DFT results

compound  space group  method  volume [Å3/atom]
Mg3Pd2  P-3m1  HSE06  18.9